DFT results

Task: estimate the DFT-r2SCAN result for tetragonal BeGeLi2O4 (I-4).
Answer: density 3.56 g/cm³, energy above competing phases 18 meV/atom and cohesive energy 5.13 eV/atom

Q: What does DFT-PBE give for rhombohedral Be12C3N4 (R3)?
A: The magnetic moment is 0.00 μB per atom.